First-principles data

With DFT (r2SCAN), we obtain for an O atom (bonded to 1 Ga and 3 Zn; 3.03 Å from the defect) at an O vacancy (charge +2; the missing O was bonded to 2 In, 1 Ga and 1 Zn; nearest metals In at 1.9 Å, Zn at 2.0 Å, Ga at 2.4 Å, In at 2.6 Å and Zn at 3.2 Å) in amorphous In-Ga-Zn oxide (In:Ga:Zn = 1:1:4) (remark: not checked against measurements; a learned potential made the glass; without the cell's charged background, about 0.2 eV higher per unit of positive charge; with the core hole its sign may differ) an O 1s BE shift (initial state only) vs. mean O BE of the defect-free film of -0.03 eV and an initial-state O 1s core-level shift (CLS) from the same atom's binding energy in the pristine structure of -0.23 eV.
With DFT (r2SCAN), we obtain for an O atom (bonded to 2 Ga and 1 Zn; 3.32 Å from the defect) at an O vacancy (charge +2; the missing O was bonded to 1 Ga and 2 Zn; nearest metals Zn at 2.3 Å, Zn at 3.0 Å, Ga at 3.4 Å, Zn at 3.5 Å and Ga at 3.6 Å) in glassy InGaZnO₄ (remark: not checked against measurements; a learned potential made the glass; includes a lasting rearrangement of the glass; without the cell's charged background, about 0.2 eV higher per unit of positive charge; with the core hole its sign may differ) an O 1s BE shift (initial state only) vs. mean O BE of the defect-free film of 0.00 eV and an initial-state O 1s core-level shift (CLS) from the same atom's binding energy in the pristine structure of -0.09 eV.
With DFT (r2SCAN), we obtain for an O atom (bonded to 3 In and 1 Ga; 3.33 Å from the defect) at an O vacancy holding one H (charge -1; as H on metal; the missing O was bonded to 2 In and 2 Zn; nearest metals Ga at 1.6 Å, In at 1.6 Å, Zn at 2.1 Å, Ga at 3.2 Å and Zn at 3.4 Å) in a-InGaZnO (In:Ga:Zn = 3:1:1) (remark: not checked against measurements; a learned potential made the glass; it may ionize in a larger cell; metals trap two of the electrons, and in HSE06 such forms are almost never as stable as charge +1; without the cell's charged background, about 0.2 eV higher per unit of positive charge; with the core hole its sign may differ) an O 1s BE shift (initial state only) vs. mean O BE of the defect-free film of 0.11 eV and an initial-state O 1s core-level shift (CLS) from the same atom's binding energy in the pristine structure of -0.30 eV.
Calculations on an O atom (bonded to 4 In; 3.21 Å from the defect) at interstitial H (charge +1; as a hydroxyl; nearest metals Zn at 2.5 Å, Zn at 2.5 Å, Zn at 2.5 Å, In at 2.6 Å and In at 2.7 Å) in a-InGaZnO (In:Ga:Zn = 2:1:2) with DFT (r2SCAN) (remark: not checked against measurements; a learned potential made the glass; the structure isn't a minimum in HSE06; without the cell's charged background, about 0.2 eV higher per unit of positive charge; with the core hole its sign may differ) yield an O 1s BE shift (initial state only) vs. mean O BE of the defect-free film of 0.47 eV and an initial-state O 1s core-level shift (CLS) from the same atom's binding energy in the pristine structure of 0.11 eV.
Calculations on an O atom (bonded to 1 In and 2 Ga; 2.82 Å from the defect) at interstitial H (charge -1; as a hydroxyl; nearest metals Ga at 2.4 Å, Ga at 2.5 Å, In at 2.7 Å, In at 2.7 Å and Ga at 2.7 Å) in amorphous InGaO_x (In/Ga = 1/1) with DFT (r2SCAN) (remark: not checked against measurements; a learned potential made the glass; metals trap two of the electrons, and in HSE06 such forms are almost never as stable as charge +1; includes a lasting rearrangement of the glass; without the cell's charged background, about 0.2 eV higher per unit of positive charge; with the core hole its sign may differ) yield an O 1s BE shift (initial state only) vs. mean O BE of the defect-free film of -0.01 eV and an initial-state O 1s core-level shift (CLS) from the same atom's binding energy in the pristine structure of 0.03 eV.
Calculations on an O atom (bonded to 3 In and 1 Zn; 2.81 Å from the defect) (the lower in shift of 2 such) at an O vacancy holding one H (charge +1; as H on metal; the missing O was bonded to 4 In; nearest metals In at 2.2 Å, In at 2.3 Å, In at 2.5 Å, In at 2.7 Å and Zn at 2.9 Å) in amorphous InZnO_x (In/Zn = 5/1) with DFT (r2SCAN) (remark: not checked against measurements; a learned potential made the glass; without the cell's charged background, about 0.2 eV higher per unit of positive charge; with the core hole its sign may differ) yield an O 1s BE shift (initial state only) vs. mean O BE of the defect-free film of 0.13 eV and an initial-state O 1s core-level shift (CLS) from the same atom's binding energy in the pristine structure of 0.16 eV.
With DFT (r2SCAN), we obtain for an O atom (bonded to 1 In and 3 Zn; 3.37 Å from the defect) at interstitial H (charge +1; as a hydroxyl; nearest metals Ga at 2.5 Å, Zn at 2.6 Å, Zn at 2.6 Å, Ga at 2.7 Å and In at 2.7 Å) in amorphous In-Ga-Zn oxide (In:Ga:Zn = 1:1:2) (remark: not checked against measurements; a learned potential made the glass; without the cell's charged background, about 0.2 eV higher per unit of positive charge; with the core hole its sign may differ) an O 1s BE shift (initial state only) vs. mean O BE of the defect-free film of -0.27 eV and an initial-state O 1s core-level shift (CLS) from the same atom's binding energy in the pristine structure of 0.01 eV.
With DFT (r2SCAN), we obtain for an O atom (bonded to 3 In; 3.48 Å from the defect) at interstitial H (charge +1; as a hydroxyl; nearest metals In at 2.6 Å, In at 2.6 Å, In at 2.8 Å, In at 2.8 Å and In at 3.5 Å) in glassy In₂O₃ (remark: not checked against measurements; a learned potential made the glass; without the cell's charged background, about 0.2 eV higher per unit of positive charge; with the core hole its sign may differ) an O 1s BE shift (initial state only) vs. mean O BE of the defect-free film of -0.02 eV and an initial-state O 1s core-level shift (CLS) from the same atom's binding energy in the pristine structure of 0.08 eV.
With DFT (r2SCAN), we obtain for an O atom (bonded to 1 In, 1 Ga and 1 Zn; 3.08 Å from the defect) at an O vacancy (charge 0; the missing O was bonded to 2 In, 1 Ga and 1 Zn; nearest metals In at 1.4 Å, Ga at 1.6 Å, In at 2.5 Å, Zn at 2.6 Å and Ga at 3.7 Å) in amorphous In-Ga-Zn oxide (In:Ga:Zn = 1:3:2) (remark: not checked against measurements; a learned potential made the glass; with the core hole its sign may differ) an O 1s BE shift (initial state only) vs. mean O BE of the defect-free film of -0.18 eV and an initial-state O 1s core-level shift (CLS) from the same atom's binding energy in the pristine structure of -0.07 eV.
With DFT (r2SCAN), we obtain for an O atom (bonded to 1 In, 1 Ga and 1 Zn; to 1 In, 1 Ga and 2 Zn without the defect; 3.61 Å from the defect) at an O vacancy holding one H (charge -1; as H on metal; the missing O was bonded to 1 In, 1 Ga and 1 Zn; nearest metals In at 2.0 Å, Zn at 2.1 Å, Ga at 2.6 Å, Ga at 3.2 Å and Zn at 3.5 Å) in a-InGaZnO (In:Ga:Zn = 1:2:1) (remark: not checked against measurements; a learned potential made the glass; metals trap two of the electrons, and in HSE06 such forms are almost never as stable as charge +1; includes a lasting rearrangement of the glass; without the cell's charged background, about 0.2 eV higher per unit of positive charge; with the core hole its sign may differ) an O 1s BE shift (initial state only) vs. mean O BE of the defect-free film of -0.07 eV and an initial-state O 1s core-level shift (CLS) from the same atom's binding energy in the pristine structure of -0.28 eV.
Calculations on an O atom (bonded to 2 Ga and 2 Zn; 3.15 Å from the defect) at an O vacancy holding one H (charge -1; as H on metal; the missing O was bonded to 1 Ga and 2 Zn; nearest metals Ga at 1.5 Å, Zn at 1.7 Å, Zn at 1.8 Å, Zn at 2.7 Å and Ga at 3.3 Å) in a-InGaZnO (In:Ga:Zn = 1:3:6) with DFT (r2SCAN) (remark: not checked against measurements; a learned potential made the glass; metals trap two of the electrons, and in HSE06 such forms are almost never as stable as charge +1; without the cell's charged background, about 0.2 eV higher per unit of positive charge; with the core hole its sign may differ) yield an O 1s BE shift (initial state only) vs. mean O BE of the defect-free film of 0.52 eV and an initial-state O 1s core-level shift (CLS) from the same atom's binding energy in the pristine structure of -0.05 eV.
Calculations on an O atom (bonded to 2 In and 1 Ga; 3.15 Å from the defect) at interstitial H (charge +1; as a hydroxyl; nearest metals Zn at 2.5 Å, In at 2.6 Å, In at 2.7 Å, In at 2.9 Å and In at 3.2 Å) in a-InGaZnO (In:Ga:Zn = 2:1:1) with DFT (r2SCAN) (remark: not checked against measurements; a learned potential made the glass; without the cell's charged background, about 0.2 eV higher per unit of positive charge; with the core hole its sign may differ) yield an O 1s BE shift (initial state only) vs. mean O BE of the defect-free film of 0.00 eV and an initial-state O 1s core-level shift (CLS) from the same atom's binding energy in the pristine structure of 0.05 eV.
With DFT (r2SCAN), we obtain for an O atom (bonded to 4 Zn; 3.13 Å from the defect) at interstitial H (charge -1; as a hydroxyl; nearest metals Zn at 2.3 Å, Zn at 2.4 Å, Zn at 2.5 Å, Zn at 2.7 Å and Zn at 2.9 Å) in amorphous InZnO_x (In/Zn = 1/3) (remark: not checked against measurements; a learned potential made the glass; it may ionize in a larger cell; metals trap two of the electrons, and in HSE06 such forms are almost never as stable as charge +1; includes a lasting rearrangement of the glass; without the cell's charged background, about 0.2 eV higher per unit of positive charge; with the core hole its sign may differ) an O 1s BE shift (initial state only) vs. mean O BE of the defect-free film of -0.45 eV and an initial-state O 1s core-level shift (CLS) from the same atom's binding energy in the pristine structure of -0.15 eV.
Calculations on an O atom (bonded to 2 Ga and 2 Zn; 3.26 Å from the defect) at an O vacancy holding two H (charge +2; as one H on metal and a hydroxyl; the missing O was bonded to 1 Ga and 3 Zn; nearest metals Ga at 1.9 Å, Zn at 1.9 Å, Zn at 2.1 Å, Zn at 2.8 Å and Zn at 3.3 Å) in amorphous GaZnO_x (Ga/Zn = 1/2) with DFT (r2SCAN) (remark: not checked against measurements; a learned potential made the glass; without the cell's charged background, about 0.2 eV higher per unit of positive charge; with the core hole its sign may differ) yield an O 1s BE shift (initial state only) vs. mean O BE of the defect-free film of 0.95 eV and an initial-state O 1s core-level shift (CLS) from the same atom's binding energy in the pristine structure of 0.30 eV.